Simulation summary

We ran DFT (r2SCAN) on an O atom (bonded to 3 In and 1 Zn; 3.53 Å from the defect) at an O vacancy holding two H (charge 0; as two H on metals; the missing O was bonded to 4 In; nearest metals In at 2.1 Å, In at 2.3 Å, In at 2.3 Å, In at 2.5 Å and Zn at 3.5 Å) in amorphous InGaZnO4 of low density (5.53 g/cm³) (remark: such values missed their lab check; a learned potential made the glass; the structure isn't a minimum in HSE06) and found that its ¹⁷O NMR quadrupolar coupling parameter C_Q is 2.56 MHz and its quadrupolar asymmetry parameter η_Q is 0.13.